Simulation summary

Formula	Space group	System	Functional	d_min(N-Nb) [Å]	Distance from N to the nearest ideal C lattice site (vacant) [Å]
NbC	Fm3̄m	V_C–N complex, N adjacent to 6 Nb	r2SCAN	2.32	0.00